Computed values

According to GGA-PBEsol, Cd substituting for Cu in CuAlSe2 (P42/m) (1 in 8) has a substitution energy E_sub of 0.5 eV.

At the OFR2 level, SrRh2Sn2 (I4/mmm, no. 139) shows a mean density of states in a window of roughly ±0.2 eV centred on E_F of 0.410 states/eV per atom.

At the r²SCAN level, HfTaSb2 (P21) shows a computed band gap E_g of 0.0 eV.

According to GGA-PBEsol, a vanadium-on-W substitution in beta-WB (Cmcm, no. 63) (1/14 substitution) has a substitution energy E_sub of -1.3 eV.

According to PET-OMat-S (machine-learned potential), CdHg2STe2 (Imm2, no. 44) (remark: without LO-TO splitting) has a highest-frequency Γ mode without LO–TO splitting of 214 cm-1.

At the GGA-PBEsol level, Ca3PdGa3Ge2 (P-62m, no. 189) shows an average volume per atom of 20 Å³/atom.

At the HSE06+D3(BJ) level, a nanosheet of Ta2WMo2S10 (Cm, no. 8) (layer number N = 1) shows a work function φ of 6.0 eV.

At the GGA-PBEsol level, V3Zn2N (P4_132, no. 213) shows an average volume per atom of 11 Å³/atom.

According to HSE, the (11-20) surface of BaCaZn2Sn2 (P-3m1) (4.7 Å film) (remark: doubtful) has an EA of 3.0 eV.

According to HSE, an O-on-F substitution in α-AlF3 (R-3c, no. 167) (1/24 substitution) has a substitution energy E_sub of 3.8 eV.

At the r2SCAN+D3(BJ) level, C substituting for S in Zr2PS2 (R-3m) (1 in 14) shows a mean density of states in a window of roughly ±0.4 eV centred on E_F of 0.259 states/eV per atom.

According to GGA-PBEsol, a neutral vacancy on the Ba sublattice (14-fold site) in Ba3Al5 (P6_3/mmc, no. 194) (32-atom supercell, Al-rich conditions) has a formation energy E_f of 1.6 eV.

At the r²SCAN level, Cs2LiAgCl4 (P4mm, no. 99) shows a formation energy from the elements of -1.8 eV/atom.

At the r²SCAN level, Cs4Li3AgTi2Te8 (C2, no. 5) (remark: doubtful: it includes the strain energy of another functional's geometry) shows a formation energy from the elements of -1.1 eV/atom.

At the HSE level, Ru2AlSi (110) (P4/mmm, no. 123) (6.2 Å thin film) (remark: doubtful) shows a work function φ of 4.7 eV.

At the HISS level, Y5Bi4Se (100) (I4/m, no. 87) (19.4 Å thin film) shows a work function φ of 3.4 eV.